formula  space group  theory  result
Sc6PSe2S3  C2/m  r2SCAN meta-GGA  nearest-neighbour Sc–P distance 2.57 angstrom; nearest-neighbour Sc–S distance 2.57 angstrom; nearest-neighbour Sc–Se distance 2.75 angstrom
Bi2Ti2O7  C2/m  r2SCAN meta-GGA  nearest-neighbour Ti–O distance 1.79 angstrom; nearest-neighbour Bi–O distance 2.23 angstrom
HfTi$_{4}$Cu  P4/mmm, #123  r2SCAN meta-GGA  nearest-neighbour Ti–Cu distance 2.69 angstrom; NN Ti–Ti separation 2.84 angstrom; NN Hf–Hf separation 2.94 angstrom
Sc$_{3}$C$_{2}$Br  P6$_{3}$/mmc, #194  r2SCAN meta-GGA  nearest-neighbour Sc–C distance 2.22 angstrom; nearest-neighbour Sc–Br distance 2.95 angstrom
Zn$_{2}$FeTaO$_{6}$  P2$_{1}$/m, #11  r2SCAN+U  nearest-neighbour Ta–O distance 1.96 angstrom; nearest-neighbour Zn–O distance 1.98 angstrom; nearest-neighbour Fe–O distance 2.02 angstrom
AgCoF$_{4}$  Cmmm, #65  r2SCAN+U  nearest-neighbour Co–F distance 1.83 angstrom; nearest-neighbour Ag–F distance 2.40 angstrom
SmCoSi$_{2}$  Cmcm, #63  r2SCAN meta-GGA  nearest-neighbour Co–Si distance 2.23 angstrom; nearest-neighbour Sm–Si distance 3.05 angstrom
Ra$_{2}$PbSe$_{3}$  Immm, #71  r2SCAN+rVV10  nearest-neighbour Pb–Se distance 3.17 angstrom; nearest-neighbour Ra–Se distance 3.30 angstrom
K$_{3}$PaV$_{2}$S$_{6}$  C2/m, #12  r2SCAN meta-GGA  nearest-neighbour V–S distance 2.57 angstrom; nearest-neighbour Pa–S distance 2.67 angstrom; nearest-neighbour K–S distance 3.08 angstrom
rubidium thallium osmium fluoride RbTlOsF₆  P312, no. 149  r2SCAN meta-GGA  nearest-neighbour Os–F distance 1.96 angstrom; nearest-neighbour Tl–F distance 2.72 angstrom; nearest-neighbour Rb–F distance 2.86 angstrom
MgAu4Zn2  I4/mmm  r2SCAN meta-GGA  nearest-neighbour Au–Zn distance 2.73 angstrom; nearest-neighbour Mg–Au distance 2.73 angstrom
CaGaAl2  Pnma  r2SCAN meta-GGA  nearest-neighbour Ga–Al distance 2.50 angstrom; nearest-neighbour Ca–Ga distance 3.14 angstrom
C$_{14}$H$_{14}$CdCl$_{2}$N$_{2}$O$_{4}$  P$\bar{1}$, #2  r2SCAN+rVV10  nearest-neighbour H–Cl distance 2.43 angstrom; nearest-neighbour Cd–Cl distance 2.60 angstrom
V$_{3}$AlB$_{4}$  Pmmm, #47  r2SCAN meta-GGA  NN B–B separation 1.74 angstrom; nearest-neighbour V–B distance 2.18 angstrom; nearest-neighbour Al–B distance 2.29 angstrom
CoNi$_{8}$Cu$_{2}$  C2/m, #12  r2SCAN meta-GGA  NN Ni–Ni separation 2.43 angstrom; nearest-neighbour Co–Ni distance 2.44 angstrom; NN Cu–Cu separation 2.47 angstrom
Ba$_{2}$Pd$_{4}$Sb$_{3}$P  P$\bar{4}$m2, #115  r2SCAN meta-GGA  nearest-neighbour Pd–P distance 2.63 angstrom; nearest-neighbour Pd–Sb distance 2.63 angstrom; nearest-neighbour Ba–Sb distance 3.49 angstrom
Tl$_{2}$PuGeTe$_{4}$  P2/m, #10  r2SCAN+rVV10  nearest-neighbour Ge–Te distance 3.00 angstrom; nearest-neighbour Pu–Te distance 3.03 angstrom; nearest-neighbour Tl–Te distance 3.38 angstrom
Ba$_{2}$PdGa$_{5}$  Cmcm, #63  r2SCAN meta-GGA  nearest-neighbour Pd–Ga distance 2.59 angstrom; NN Ga–Ga separation 2.60 angstrom; nearest-neighbour Ba–Ga distance 3.32 angstrom
ScIrPdZn  F$\bar{4}$3m, #216  r2SCAN meta-GGA  nearest-neighbour Ir–Zn distance 2.71 angstrom; nearest-neighbour Pd–Zn distance 2.71 angstrom; nearest-neighbour Sc–Ir distance 2.71 angstrom
TlBiZnCl$_{6}$  P$\bar{3}$1c, #163  r2SCAN+rVV10  nearest-neighbour Zn–Cl distance 2.47 angstrom; nearest-neighbour Bi–Cl distance 2.72 angstrom; nearest-neighbour Tl–Cl distance 3.15 angstrom
iron(III) oxyfluoride  P2$_{1}$/c, #14  r2SCAN+U  nearest-neighbour Fe–O distance 1.86 angstrom; nearest-neighbour Fe–F distance 2.07 angstrom
Y$_{5}$Co$_{2}$B$_{6}$  R$\bar{3}$m, #166  r2SCAN meta-GGA  NN B–B separation 1.79 angstrom; nearest-neighbour Co–B distance 2.10 angstrom; nearest-neighbour Y–B distance 2.65 angstrom; nearest-neighbour Y–Co distance 2.82 angstrom
TlCu$_{2}$BrCl$_{2}$  P2$_{1}$/m, #11  r2SCAN+rVV10  nearest-neighbour Cu–Cl distance 2.31 angstrom; nearest-neighbour Cu–Br distance 2.51 angstrom; nearest-neighbour Tl–Cl distance 3.16 angstrom
Rb$_{3}$AgCo$_{2}$Cl$_{8}$  P$\bar{3}$m1, #164  r2SCAN+U+rVV10  nearest-neighbour Co–Cl distance 2.22 angstrom; nearest-neighbour Ag–Cl distance 2.68 angstrom; nearest-neighbour Rb–Cl distance 3.11 angstrom